Simulation summary

We ran DFT (r2SCAN) on substitutional Cl on Si sites at the (113) twin boundary of C54-TiSi2 (Si site, 0.3 Å from GB plane, Γ = 1/(0.72 nm²), axes a < b < c) (remark: not checked against measurements; the solute relaxes over 1 Å off that site) and found that its E_seg relative to a substitutional site in bulk TiSi2 (negative if bound) is 0.11 eV.